Computed values

We ran hybrid DFT (HSE06) on BiZnInOF6 in P21/c and found that its computed band gap is 3.49 eV.

When perovskite YScO₃ is calculated with DFT (r2SCAN), the computed band gap is 5.05 eV. Measurements on YScO3 (phase not stated) find a band gap of 5.8 eV (film, co-sputtered on Ge).

When the bismuth zirconium selenide Bi₆Zr₅Se₁₆ in C2/m is calculated with rev-vdW-DF2, the computed band gap is 0.00 eV.

We ran hybrid DFT (HSE06) on Li2HfTe3 in C2/m and found that its computed band gap is 1.12 eV.

When LaYSc2O6 in Pmc21 is calculated with PBE0, the computed band gap is 6.85 eV.

We ran r²SCANh on Sn₆Ge₁₆IrTaO₄₈ in P1 and found that its computed band gap is 2.08 eV.

When the silver copper aluminum sulfide AgCuAl₂S₄ in I4̄ is calculated with DD-r²SCANH with spin-orbit coupling, the computed band gap is 3.49 eV.

When the barium zirconium oxide Ba₆ZrO₈ in Fm3̄m is calculated with DFT (r2SCAN), the computed band gap is 3.02 eV.